Task: estimate the PBE result for tetragonal HfNbN₂ in P4/mmm, no. 123.
Answer: bulk modulus B 286 GPa